Calculated properties

## PdGeS3 [C2/m], at 300 K
r2SCAN+rVV10 results
frequency below which heat is carried in 100 nm grains (50%): 88 cm-1
frequency below which heat is carried in 100 nm grains (90%): 156 cm-1

## Cr3ScMg2S8 [R-3m]
r2SCAN results
remark: without LO-TO splitting
highest zone-center phonon: 382 cm-1

## CuSm3SiS7 [P63], at 300 K
r2SCAN results
frequency below which heat is carried in 100 nm grains (50%): 46 cm-1
frequency below which heat is carried in 100 nm grains (90%): 123 cm-1

## Ba3Si6O12N2 [P-3]
r2SCAN results
static dielectric constant: 9.8